First-principles data

HfZrTi2S4Se4 (C2/m) by HSE06+D3(BJ) (remark: doubtful: the cell and its end members may not have kept one structure) -> ΔH_mix relative to ZrTiS2Se2 (P2/m) and HfTiS2Se2 (P2/m) 0.140 meV/atom